Simulation summary

With r²SCAN+rVV10 with HSE06 band edges, we obtain for Nb4O5 (100)/cubic ZnS (110) (remark: this method failed a lab check: a barrier's change between two metals on one substrate) an Ec − EF at the interface of 1.43 eV and an EF − Ev at the interface of 1.98 eV.